## YMnFe4 (space group F-43m, no. 216)
r²SCAN results
perceptual lightness L*: 81
a*: 1
CIELAB b*: 3
C* (CIELAB color): 4

## Hf2InC (space group R3m, no. 160)
r²SCAN results
perceptual lightness L*: 72
a*: 2
CIELAB b*: 1
C* (CIELAB color): 2

## Mg6PtAu5 (space group Immm, no. 71)
r²SCAN results
perceptual lightness L*: 94
a*: -1
CIELAB b*: 2
C* (CIELAB color): 2

## Pd8AuSn6 (space group R-3)
r²SCAN results
perceptual lightness L*: 81
a*: 2
CIELAB b*: 3
C* (CIELAB color): 4